First-principles data

transition-state theory on optB88-vdW//r²SCAN+rVV10 run on H-terminated Si(100)-(2×1), one H per surface dimer atom, reaction Si-H* + Mo(NMe2)4 → Si-Mo(NMe2)3* + HNMe2 (Mo(NMe2)4 = tetrakis(dimethylamido)molybdenum), 1.18 nm² cell, gas at 10 Pa (remark: r2SCAN+rVV10 missed its lab check on sticking probabilities; a higher saddle may lie on the way) finished: log10 of the reactive sticking coefficient at 250 °C = -4.4
r²SCAN on r²SCAN+rVV10 geometries run on freestanding (110)-oriented tetragonal HfO2 (P42/nmc) thin film with a thickness of 6 cation layers, indexed on a 3.6 × 3.6 × 5.2 Å cell, with 1 HF taken up on each face per 26 Å² cell (remark: not checked against measurements; it may have no barrier to the lower form; only metastable) finished: surface energy per unit area (mean of both faces, relative to the crystal and free HF at 0 K) = 0.5 J m⁻², energy measured from the monoclinic (P21/c) bulk and a reservoir of free HF at 0 K = 282.5 meV per cation
r²SCAN+SOC run on Ta2OsB2 (P4/mnc), r2SCAN structure finished: average Fermi velocity = 3.29 ×10⁵ m/s
CCSD(T)//ωB97X-D3(BJ) run on gas-phase dissociative electron attachment e⁻ + Si(nBu)F2 → SiF2 + nBu⁻ (remark: not checked against measurements) finished: 0 K thermochemical threshold energy = 1.61 eV
r²SCAN run on amorphous indium gallium zinc oxide with an atomic ratio of In:Ga:Zn = 5:1:3, O atom (bonded to 4 In; 2.54 Å from the defect) at an O vacancy (charge +2; the missing O was bonded to 3 In and 1 Zn; nearest metals In at 2.3 Å, In at 2.3 Å, Zn at 2.6 Å, In at 2.6 Å and In at 3.7 Å) (remark: such values missed their lab check; a learned potential made the glass) finished: nuclear quadrupole coupling constant C_Q of ¹⁷O = 2.82 MHz, asymmetry parameter of the nuclear quadrupole interaction = 0.85
ωB97X-D3(BJ) run on gas-phase reaction Si(OCH3)3(CH2CH2CH3) + HOSiH2OSiH2OH → Si(OCH3)2(CH2CH2CH3)(OSiH2OSiH2OH) + CH3OH, path: proton relay through the neighboring OH; second reactant: a molecular model of a pair of neighbouring silanols; surface modeled: silica finished: activation entropy ΔS‡ at 298 K and 1 bar for the singlet pathway from isolated reactants = -260.9 J/(mol K), ΔZPVE from the separated reactants to the singlet TS = 0.0 kJ mol⁻¹
B3LYP-D4/C-PCM with 12 explicit outer waters run on aqueous species B(HO2)(OH)3⁻, tetrahedral, singlet, ligand bound by 1 O, protonated at O; ligand, in any protonation state: peroxide finished: B–O(ligand) distance (mean) = 1.531 Å, mean B–O(hydroxo) distance = 1.462 Å, no. of H-bonds donated to outer H₂O = 3, hydrogen-bond number N_HB (donor: outer waters, acceptor: solute) = 6
HSE06 on r²SCAN geometries run on glassy In2O3, O atom (bonded to 4 In; to 3 In without the defect; 3.92 Å from the defect) at an O vacancy holding one H (charge +1; as H on metal; the missing O was bonded to 4 In; nearest metals In at 1.8 Å, In at 2.6 Å, In at 2.6 Å, In at 3.6 Å and In at 3.6 Å) (remark: such values missed their lab check; a learned potential made the glass; includes a lasting rearrangement of the glass) finished: nuclear quadrupole coupling constant C_Q of ¹⁷O = 1.91 MHz
ωB97X-D3(BJ) run on gaseous PO2H⁺, doublet, cation of: hydridodioxophosphorus finished: shortest P–O bond length (central atom to ligand) = 1.431 Å, longest P–O distance from the central atom to a ligand = 1.562 Å, P–H separation = 1.411 Å, H-P-O bond angle (min.) = 106 °, largest H–P–O bond angle = 129 °, O–P–O interatomic angle = 125 °
LAK on r²SCAN geometries run on amorphous In-Zn oxide (In:Zn = 1:1), O atom (bonded to 1 In and 2 Zn at 1.94 to 2.08 Å), defect-free, quenched sample 2 (remark: such values missed their lab check; a learned potential made the glass) finished: nuclear quadrupole coupling constant C_Q of ¹⁷O = 3.15 MHz
r²SCAN+rVV10 run on anatase TiO2 co-doped with 1 In on Ti and 1 Cl on O sites per 8 formula units, lowest arrangement found, stress-free, space group P1 (remark: not checked against measurements; functionals give different forms of the anatase cell) finished: effective CN of Ti atoms = 4.9, maximum deviation of titanium from its ideal crystallographic position = 0.45 Å, maximum deviation of chlorine from its ideal crystallographic position = 0.34 Å, maximum deviation of oxygen from its ideal crystallographic position = 0.39 Å
optB88-vdW//r²SCAN+rVV10 run on model native oxide of Mo: a-MoO3, 4.1 OH nm⁻², reaction O-H* + Hf(NMe2)4 → O-Hf(NMe2)3* + HNMe2 (Hf(NMe2)4 = tetrakis(dimethylamido)hafnium) at a full inhibitor layer of ethanol (bound by EtOH + OH* → C2H5O* + H2O; 3.4 per nm²), 1.46 nm² cell (remark: not checked against measurements; from a constrained structure, not a true saddle; may be too low, as electrons probably enter the slab's coarsely sampled conduction band; one patch of a glass that a learned potential made) finished: saddle-point energy relative to the isolated reactants = -1.27 eV
detailed balance with unit sticking on r²SCAN+rVV10//rev-vdW-DF2 run on CH3CCC(CH3)O adsorbed on Mo(110) (remark: the same calculation in rev-vdW-DF2 missed its lab check on binding energies) finished: log10 k_des(200 °C) in s⁻¹ = -37.0, log10 k_des(300 °C) in s⁻¹ = -27.0, log10 k_des(400 °C) in s⁻¹ = -20.0
r²SCAN-D4//ωB97X-D3(BJ) run on gas-phase dissociative ionization e⁻ + CuCp(C2H4) → Cu(C2H4)⁺ + Cp + 2 e⁻ (remark: not checked against measurements) finished: 0 K thermochemical threshold energy = 10.08 eV
r²SCAN+rVV10 run on AlMe2Cl adsorbed on GaN(0001), with three Cl for every four top Ga atoms, coverage 0.95 per nm², intact (remark: not checked against measurements; the slab has an unscreened polarization field; counts from the monomer, though the vapour can be largely dimers; at best metastable, as a reacted form is lower in r2SCAN+rVV10; a bond of the surface opens) finished: adsorption energy E_ads (negative = exothermic) = -0.72 eV
rev-vdW-DF2 run on Al3Sc (Pm-3m), (210) surface, outer planes as cut: Al2/AlSc/Al2/AlSc at depths of 0.0/0.9/1.8/2.7 Å (remark: not checked against measurements) finished: surface energy per unit area (at mid-range chemical potentials) = 1.6 J m⁻², surface energy per unit area (Al-poor limit) = 1.7 J m⁻², surface energy per unit area (Al-rich limit) = 1.6 J m⁻²